First-principles data

r2SCAN predicts that the Pt3PdNi4 (110) surface [P4mm, #99] (5.7 Å thick film) (remark: doubtful) has a surface energy per unit area of 2.17 J/m2.
PET-OMat-S (machine-learned potential) predicts that the (100) surface of NbW2Mo4 [Fmmm] (7.9 Å film) has a surface energy per unit area of 3.32 J/m2.
PBEsol gives the (010) surface of CsLiCdO2 [P-1] (16.9 Å film) a surface energy per unit area of 0.55 J/m2.
PET-OMAD-S (machine-learned potential) predicts that the Ca2CdBi2 (100) surface [Cmc21, #36] (7.1 Å thick film) has a surface energy per unit area of 0.71 J/m2.
r2SCAN+rVV10 predicts that the (100) surface of NaO2Cl [C2/c] (8.7 Å film) has a surface energy per unit area of 0.35 J/m2.
HSE12s gives a (100) slab of InP (indium monophosphide) [P42/mnm, #136] (14.3 Å thick film) (remark: doubtful: it includes the strain energy of another functional's geometry) a surface energy per unit area of 0.46 J/m2. Experimentally, InP (F-43m) has a surface energy of 0.86 J/m² ((110) face, fracture surface energy).
WC predicts that the PtIn4 (101) surface [P4/nbm, #125] (8.5 Å thick film) (remark: doubtful: it includes the strain energy of another functional's geometry) has a surface energy per unit area of 0.79 J/m2.
r2SCAN predicts that the (110) surface of Ba3In2As4 [C2/m] (12.5 Å film) has a surface energy per unit area of 0.47 J/m2.
r2SCAN predicts that the SrAu6Ge (10-10) surface [R-3m, #166] (9.9 Å thick film) has a surface energy per unit area of 0.61 J/m2.
PET-OMat-S (machine-learned potential) predicts that the Mg2YPd (001) surface [Cmcm, #63] (8.2 Å thick film) has a surface energy per unit area of 0.88 J/m2.
PET-OMAD-S (machine-learned potential) gives the YPd2Au8 (100) surface [C2/m, #12] (21.6 Å thick film) a surface energy per unit area of 1.32 J/m2.
EAM (force field) gives the TaAu5 (110) surface [C2/m, #12] (11.1 Å thick film) a surface energy per unit area of 1.19 J/m2.
PBEsol gives the UAsS (100) surface [P4/nmm, #129] (5.7 Å thick film) a surface energy per unit area of 1.36 J/m2.
HSE06 predicts that the NbW5Mo4 (110) surface [P4/mmm, #123] (6.7 Å thick film) (remark: doubtful: it includes the strain energy of another functional's geometry) has a surface energy per unit area of 3.58 J/m2.
PBEsol gives the La5CS4 (110) surface [I4/m, #87] (6.4 Å thick film) a surface energy per unit area of 0.89 J/m2.
PET-OMat-S+D3(BJ) (machine-learned potential) predicts that the In2AlAs3 (100) surface [C2, #5] (6.3 Å thick film) has a surface energy per unit area of 0.80 J/m2.
LDA+U predicts that the TiVO4 (010) surface [Imm2, #44] (9.4 Å thick film) (remark: doubtful: it includes the strain energy of another functional's geometry) has a surface energy per unit area of 0.85 J/m2.
LDA predicts that the Pb5Se2Te3 (100) surface [I4/mmm, #139] (4.5 Å thick film) has a surface energy per unit area of 0.32 J/m2.
r2SCAN predicts that the (10-11) surface of Mo3N2 [R-3m] (7.3 Å film) has a surface energy per unit area of 2.68 J/m2.
MACE-MPA-0 (machine-learned potential) gives the WCo2Al (110) surface [P4/mmm, #123] (5.7 Å thick film) a surface energy per unit area of 2.51 J/m2.
BLYP gives the TiW2Mn (110) surface [F-43m, #216] (10.8 Å thick film) (remark: doubtful: it includes the strain energy of another functional's geometry) a surface energy per unit area of 2.26 J/m2.
PBEsol gives the (100) surface of ScNiCu [Cmcm] (3.9 Å film) a surface energy per unit area of 1.81 J/m2.
HSE06 predicts that the V2Co2Au (100) surface [P4/mbm, #127] (13.6 Å thick film) (remark: doubtful: it includes the strain energy of another functional's geometry) has a surface energy per unit area of 2.58 J/m2.
PET-MAD-S 1.6 (machine-learned potential) predicts that the NaLiTe (010) surface [Pnma, #62] (6.8 Å thick film) has a surface energy per unit area of 0.44 J/m2.
PET-MAD-S 1.6 (machine-learned potential) predicts that the Ba5AuAg4 (110) surface [P4/mmm, #123] (5.6 Å thick film) has a surface energy per unit area of 0.44 J/m2.
HSE06 predicts that the BaPdZn2 (001) surface [Cmcm, #63] (11.3 Å thick film) (remark: doubtful: it includes the strain energy of another functional's geometry) has a surface energy per unit area of 0.67 J/m2.
r2SCAN predicts that the Mg2LaAs2 (10-11) surface [P-3m1, #164] (10.0 Å thick film) has a surface energy per unit area of 1.05 J/m2.
r2SCAN predicts that the Sc2TeSe (11-20) surface [P63/mmc, #194] (7.8 Å thick film) has a surface energy per unit area of 0.88 J/m2.
PBEsol predicts that the Co8N (111) surface [Fm-3m, #225] (4.1 Å thick film) has a surface energy per unit area of 2.57 J/m2.
LDA gives the CoNbGe2 (100) surface [P4/nmm, #129] (7.4 Å thick film) (remark: doubtful: it includes the strain energy of another functional's geometry) a surface energy per unit area of 2.10 J/m2.
PBEsol gives the Sr2PdCuAs2 (11-20) surface [P-6m2, #187] (8.4 Å thick film) a surface energy per unit area of 1.04 J/m2.
r2SCAN gives the YNi2SiP (100) surface [I4mm, #107] (5.8 Å thick film) a surface energy per unit area of 1.82 J/m2.